Calculated properties

| crystal | system | functional | remark | ⁶⁷Zn NQCC (C_Q) [MHz] |
|---|---|---|---|---|
| amorphous form of InGaZnO4 | Zn atom (bonded to 5 O at 1.98 to 2.25 Å), defect-free, quenched sample 8 | r2SCAN with semicore states | such values missed their lab check; a learned potential made the glass | -17.2 |